Computed values

Compound  Symmetry  System  Method  Calculated E$_g$^dir [eV]  measured
zinc-blende ZnSe  F-43m  -1% uniaxial strain along [111]  HSE06@PBE  2.360  unstrained ZnSe (F-43m): band gap 2.8 eV (0 K)
Na3As-type Li$_3$P  -  +2% biaxial strain parallel to (0001)  GW (G₀W₀@PBE)  2.977  -
alpha-CsCl  -  -  HSE06  6.585  band gap 8.3 eV (CsCl type, mostly low-temperature values)
strontium gallium tin hydride SrGaSnH  #156  +1.6% biaxial strain parallel to (0001)  PBE+D3(BJ)  0.323  -
cubic GaP  -  -2% biaxial strain parallel to (111)  GLLB-SC  3.051  unstrained GaP (F-43m): smallest direct gap 2.9 eV (0 K)
antifluorite Li2Te  Fm-3m  at 1.5 GPa  GW (G₀W₀@PBE)  4.820  -
AlCaSiH  #156  -  HSE06@PBE  1.686  -
indium gallium nitride In$_2$GaN$_3$  #164  -  HSE06@PBE  1.633  -